LAK on r²SCAN geometries run on amorphous Ga-Zn-O with Ga:Zn = 5:1, Ga atom (neighbours O at 1.87, 1.87, 1.88 and 1.91 Å; nearest metal Ga at 3.06 Å; 4.56 Å from the defect) at an O vacancy holding one H (charge 0; as H on metal; the missing O was bonded to 2 Ga and 1 Zn; nearest metals Ga at 1.8 Å, Zn at 2.0 Å, Ga at 2.2 Å, Ga at 2.6 Å and Ga at 2.8 Å) (remark: not checked against measurements; a learned potential made the glass; it may ionize in a larger cell; the isotropic part lacks core polarization; this form is never the stable one in HSE06) finished: ⁶⁹Ga isotropic hyperfine coupling constant = 214 MHz, principal ⁶⁹Ga hyperfine coupling constant of smallest magnitude = 208 MHz, gallium-69 principal hyperfine parameter A of intermediate magnitude = 209 MHz, principal value of A(⁶⁹Ga) with the largest magnitude = 225 MHz
LAK on r²SCAN geometries run on amorphous InGaZnO₄ with a low mass density of 5.24 g cm⁻³, Ga atom (neighbours O at 1.80 and 1.83 Å; H at 1.90 Å; nearest metal Zn at 2.83 Å; 1.9 Å from the defect) with the most spin in its sphere at an O vacancy holding one H (charge 0; as H on metal; the missing O was bonded to 2 Ga and 1 Zn; nearest metals Ga at 2.1 Å, Ga at 2.5 Å, Zn at 2.7 Å, Ga at 3.4 Å and In at 3.4 Å) (remark: not checked against measurements; a learned potential made the glass; the isotropic part lacks core polarization; this form is never the stable one in HSE06) finished: ⁶⁹Ga isotropic hyperfine coupling constant = 3460 MHz, principal ⁶⁹Ga hyperfine coupling constant of smallest magnitude = 3380 MHz, gallium-69 principal hyperfine parameter A of intermediate magnitude = 3384 MHz, principal value of A(⁶⁹Ga) with the largest magnitude = 3615 MHz
HSE06 on r²SCAN geometries run on amorphous Ga-Zn-O with Ga:Zn = 1:5, Ga atom (neighbours O at 1.85, 1.86 and 1.88 Å; nearest metal Zn at 2.89 Å; 1.75 Å from the defect) with the most spin in its sphere at an O vacancy with one H 2.4 Å away (charge 0; as H on metal; the missing O was bonded to 1 Ga and 3 Zn; the metals nearest to the vacant site are Ga at 1.7 Å, Zn at 2.1 Å, Zn at 2.1 Å, Zn at 2.5 Å and Ga at 3.2 Å) (remark: not checked against measurements; a learned potential made the glass; this method's Ga and In couplings were 30 to 70% too small in two measured radicals; the isotropic part lacks core polarization; this form is never the stable one in HSE06) finished: ⁶⁹Ga isotropic hyperfine coupling constant = 2228 MHz, principal ⁶⁹Ga hyperfine coupling constant of smallest magnitude = 2150 MHz, gallium-69 principal hyperfine parameter A of intermediate magnitude = 2153 MHz, principal value of A(⁶⁹Ga) with the largest magnitude = 2382 MHz
DFT (r2SCAN) run on amorphous 2:1:2 indium-gallium-zinc oxide, metal with the most spin at an O vacancy holding one H (charge 0; with one electron trapped on metals) (remark: not checked against measurements; a learned potential made the glass; this method's Ga and In couplings were 30 to 70% too small in two measured radicals; the isotropic part lacks core polarization; such forms are almost never the stable ones; most sites may ionize in a larger cell) finished: average ⁶⁹Ga A_iso over 4 sites where that is Ga = 2586 MHz, isotropic ⁶⁹Ga hyperfine coupling, lowest of 4 sites where that is Ga = 1465 MHz, maximum Fermi contact coupling A_iso of ⁶⁹Ga over the 4 sites where that is Ga = 3567 MHz, 1σ scatter of the gallium-69 isotropic hyperfine interaction over 4 sites where that metal is Ga = 887 MHz
LAK on r²SCAN geometries run on amorphous Ga-Zn oxide (Ga:Zn = 1:2), Ga atom (neighbours O at 1.83, 1.86, 1.88 and 1.89 Å; nearest metal Ga at 2.71 Å; 2.32 Å from the defect) at an O vacancy holding one H (charge 0; as H on metal; the missing O was bonded to 3 Ga; nearest metals Ga at 1.7 Å, Ga at 1.9 Å, Ga at 2.3 Å, Zn at 3.4 Å and Zn at 3.7 Å) (remark: not checked against measurements; a learned potential made the glass; it may ionize in a larger cell; the isotropic part lacks core polarization; this form is never the stable one in HSE06) finished: ⁶⁹Ga isotropic hyperfine coupling constant = 95.0 MHz, principal ⁶⁹Ga hyperfine coupling constant of smallest magnitude = 89.0 MHz, gallium-69 principal hyperfine parameter A of intermediate magnitude = 91.0 MHz, principal value of A(⁶⁹Ga) with the largest magnitude = 104 MHz
LAK on r²SCAN geometries run on Ga₂O₃ in the amorphous state, Ga atom (neighbours O at 1.85, 1.89, 1.90, 1.91 and 2.12 Å; nearest metal Ga at 2.85 Å; 4.37 Å from the defect) at an O vacancy holding one H (charge 0; as H on metal; the missing O was bonded to 3 Ga; nearest metals Ga at 1.5 Å, Ga at 1.7 Å, Ga at 2.7 Å, Ga at 2.8 Å and Ga at 3.4 Å) (remark: not checked against measurements; a learned potential made the glass; the isotropic part lacks core polarization; this form is never the stable one in HSE06) finished: ⁶⁹Ga isotropic hyperfine coupling constant = 62.1 MHz, principal ⁶⁹Ga hyperfine coupling constant of smallest magnitude = 59.2 MHz, gallium-69 principal hyperfine parameter A of intermediate magnitude = 59.4 MHz, principal value of A(⁶⁹Ga) with the largest magnitude = 67.6 MHz
HSE06 on r²SCAN geometries run on amorphous In-Ga-O with In:Ga = 1:2, Ga atom (neighbours O at 1.85, 1.91, 1.99 and 2.07 Å; nearest metal Ga at 2.63 Å; 1.87 Å from the defect) with the most spin in its sphere at an O vacancy holding one H (charge 0; as H on metal; the missing O was bonded to 3 Ga; nearest metals Ga at 1.6 Å, Ga at 1.9 Å, Ga at 2.3 Å, In at 3.3 Å and In at 3.7 Å) (remark: not checked against measurements; a learned potential made the glass; it may ionize in a larger cell; this method's Ga and In couplings were 30 to 70% too small in two measured radicals; the isotropic part lacks core polarization; this form is never the stable one in HSE06) finished: ⁶⁹Ga isotropic hyperfine coupling constant = 1879 MHz, principal ⁶⁹Ga hyperfine coupling constant of smallest magnitude = 1822 MHz, gallium-69 principal hyperfine parameter A of intermediate magnitude = 1824 MHz, principal value of A(⁶⁹Ga) with the largest magnitude = 1991 MHz
DFT (r2SCAN) run on amorphous 1:3:6 indium-gallium-zinc oxide, Ga atom (neighbours O at 1.87, 1.89, 1.95 and 2.00 Å; nearest metal Ga at 2.68 Å; 3.56 Å from the defect) at an O vacancy holding one H (charge 0; as H on metal; the missing O was bonded to 1 Ga and 3 Zn; nearest metals Zn at 1.5 Å, Ga at 2.0 Å, Zn at 2.5 Å, Ga at 3.1 Å and Zn at 3.1 Å) (remark: not checked against measurements; a learned potential made the glass; this method's Ga and In couplings were 30 to 70% too small in two measured radicals; the isotropic part lacks core polarization; this form is never the stable one in HSE06) finished: ⁶⁹Ga isotropic hyperfine coupling constant = 330 MHz, principal ⁶⁹Ga hyperfine coupling constant of smallest magnitude = 298 MHz, gallium-69 principal hyperfine parameter A of intermediate magnitude = 301 MHz, principal value of A(⁶⁹Ga) with the largest magnitude = 390 MHz
LAK on r²SCAN geometries run on amorphous In-Ga oxide (In:Ga = 1:1), Ga atom (neighbours O at 1.87, 1.88, 1.88, 1.93 and 2.11 Å; nearest metal Ga at 3.12 Å; 5.09 Å from the defect) at an O vacancy with one H 3.4 Å away (charge 0; as H on metal; the missing O was bonded to 3 In and 1 Ga; the metals nearest to the vacant site are In at 1.6 Å, Ga at 2.2 Å, In at 2.3 Å, In at 3.3 Å and Ga at 3.6 Å) (remark: not checked against measurements; a learned potential made the glass; the isotropic part lacks core polarization; this form is never the stable one in HSE06) finished: ⁶⁹Ga isotropic hyperfine coupling constant = 25.0 MHz, principal ⁶⁹Ga hyperfine coupling constant of smallest magnitude = 23.0 MHz, gallium-69 principal hyperfine parameter A of intermediate magnitude = 23.3 MHz, principal value of A(⁶⁹Ga) with the largest magnitude = 28.8 MHz
LAK on r²SCAN geometries run on amorphous 4:2:3 indium-gallium-zinc oxide, Ga atom (neighbours O at 1.82 and 1.97 Å; H at 1.68 Å; nearest metal Zn at 2.76 Å; 1.68 Å from the defect) with the most spin in its sphere at an O vacancy holding one H (charge 0; as H on metal; the missing O was bonded to 1 In, 1 Ga and 1 Zn; nearest metals Ga at 2.1 Å, Zn at 2.2 Å, In at 2.5 Å, Zn at 3.0 Å and Zn at 3.5 Å) (remark: not checked against measurements; a learned potential made the glass; it may ionize in a larger cell; the isotropic part lacks core polarization; this form is never the stable one in HSE06) finished: ⁶⁹Ga isotropic hyperfine coupling constant = 2984 MHz, principal ⁶⁹Ga hyperfine coupling constant of smallest magnitude = 2904 MHz, gallium-69 principal hyperfine parameter A of intermediate magnitude = 2906 MHz, principal value of A(⁶⁹Ga) with the largest magnitude = 3143 MHz
HSE06 on r²SCAN geometries run on amorphous Ga-Zn-O with Ga:Zn = 2:1, Ga atom (neighbours O at 1.87, 1.89 and 1.93 Å; nearest metal Ga at 2.98 Å; 3.31 Å from the defect) with the most spin in its sphere at an O vacancy holding one H (charge 0; as H on metal; the missing O was bonded to 2 Ga and 1 Zn; nearest metals Ga at 1.8 Å, Ga at 1.9 Å, Zn at 3.3 Å, Ga at 3.3 Å and Ga at 3.3 Å) (remark: not checked against measurements; a learned potential made the glass; the structure isn't a minimum in HSE06; it may ionize in a larger cell; this method's Ga and In couplings were 30 to 70% too small in two measured radicals; the isotropic part lacks core polarization; this form is never the stable one in HSE06) finished: ⁶⁹Ga isotropic hyperfine coupling constant = 3348 MHz, principal ⁶⁹Ga hyperfine coupling constant of smallest magnitude = 3280 MHz, gallium-69 principal hyperfine parameter A of intermediate magnitude = 3282 MHz, principal value of A(⁶⁹Ga) with the largest magnitude = 3482 MHz
HSE06 on r²SCAN geometries run on amorphous 1:3:2 indium-gallium-zinc oxide, Ga atom (neighbours O at 1.80, 1.85, 1.98 and 2.07 Å; nearest metal Ga at 2.73 Å; 4.94 Å from the defect) at an O vacancy (charge +1; the missing O was bonded to 3 Ga; nearest metals Ga at 2.1 Å, Ga at 2.5 Å, Ga at 2.6 Å, Zn at 2.7 Å and Ga at 3.5 Å) (remark: not checked against measurements; a learned potential made the glass; this method's Ga and In couplings were 30 to 70% too small in two measured radicals; the isotropic part lacks core polarization; this form is never the stable one in HSE06) finished: ⁶⁹Ga isotropic hyperfine coupling constant = 496 MHz, principal ⁶⁹Ga hyperfine coupling constant of smallest magnitude = 456 MHz, gallium-69 principal hyperfine parameter A of intermediate magnitude = 456 MHz, principal value of A(⁶⁹Ga) with the largest magnitude = 577 MHz